Computed values

Q: What does DFT (r2SCAN) give for YMnGa [P-62m, #189]?
A: The noncollinear stabilization energy relative to the most stable collinear configuration is 22.2 meV per magnetic atom, the stabilisation energy of non-collinear magnetic order at fixed crystal structure is 25.3 meV per magnetic atom, the energy lowering from the most stable planar or collinear to a non-coplanar spin structure is 0.0 meV per magnetic atom, the energy lowering from the trial's own spin structure to the most stable one found, whether collinear or non-collinear is 22.2 meV per magnetic atom, the angle between the closest noncollinear magnetic moments is 117 degrees and the net magnetic moment per magnetic atom with unconstrained spin directions is 0.00 Bohr magnetons.